DFT results

r2SCAN molecular dynamics predicts that the recoil ejection of Br from the surface of H-terminated Si(111) (initially one H per surface Si) with 7.8 H atoms per nm² replaced by Br (outward normal impulse on an outermost bromine atom bound to 1 surface silicon atom, recoil energy 4.803 eV, one trajectory in a 1.15 nm² simulation cell at 0 K) has a Br height change z(16.26 fs) − z(0) of 0.53 angstrom, a Br height change z(35.26 fs) − z(0) of 1.06 angstrom, a Br height change z(54.24 fs) − z(0) of 1.50 angstrom, a Br height change z(82.06 fs) − z(0) of 2.00 angstrom and a Br height change z(117.83 fs) − z(0) of 2.51 angstrom.